r2SCAN meta-GGA run on FeSi3 in Cmce (remark: the magnetic order is undecided) finished: total magnetic moment per atom = 0.00 μ_B/atom
HSE06 hybrid DFT run on FeO3V in R-3 finished: total magnetic moment per atom = 0.60 μ_B/atom; vs experiment: FeO3V (phase not stated): saturation moment per atom 0.03 μB (4.2 K, at 11 kG, weak net moment, vibrating coil magnetometer)
r²SCAN+rVV10 run on O2P2Te in C2/c finished: total magnetic moment per atom = 0.00 μ_B/atom
r2SCAN meta-GGA run on FeHfMn3Nb in P6_3mc finished: total magnetic moment per atom = 0.00 μ_B/atom
r²SCAN+rVV10 run on Hg2InSbTe2 in P3m1 finished: total magnetic moment per atom = 0.00 μ_B/atom
r2SCAN meta-GGA run on Be17Os2 in R-3m finished: total magnetic moment per atom = 0.00 μ_B/atom
r2SCAN meta-GGA run on Fe3MnTa2 in R-3m finished: total magnetic moment per atom = 1.26 μ_B/atom
r²SCAN+rVV10 run on SiTe3 in Cc finished: total magnetic moment per atom = 0.00 μ_B/atom